Simulation summary

compound, case, method, remark, log10 of the W(110)/SiO2 uptake rate ratio at 150 °C, log10 of the W(110)/SiO2 uptake rate ratio at 250 °C, log10 of the W(110)/SiO2 uptake rate ratio at 350 °C
clean W(110) vs. amorphous SiO2 with 4.1 OH/nm², "initial uptake of isopropoxodimethylaluminium with no inhibitor, precursor pressure at the surface 10 Pa", transition-state theory on rev-vdW-DF2//r²SCAN+rVV10 (no better than guessing on published processes), "this method missed its lab check on sticking probabilities; first steps on ideal surfaces, not a film's selectivity; one patch of a glass that a learned potential made; the reference surface relaxed to a lower form; the slab has a lower form; this approach missed its lab check on selectivity; uptake on SiO2 may be too high; uptake on W(110) may be too high", 0.0, 0.0, 0.0